First-principles data

Formula	Symmetry	System	Method	Nearest-neighbor Si-Al distance (charge state +1) [Å]	Silicon displacement from the lattice site in the +1 charge state [Å]	Nearest-neighbor Si-Ga distance (charge state 0) [Å]	Silicon displacement from the lattice site in the 0 charge state [Å]
GaAl3P4	P-43m	Si on P's site, an ordered alloy	HSE06	2.45	0.06	2.37	0.10